[DFT-HSE06] an O vacancy with added N near the interface of amorphous SiO2 on amorphous InGaZnO4 (model 2), 0.5 Å into the amorphous InGaZnO4 from interface 1 (remark: one site in one model; one charge is only metastable; includes a wider rearrangement of the stack; an unsure charge correction; this method missed its lab check): +4/+3 trap level above the valence band edge of amorphous InGaZnO4 = 3.96 eV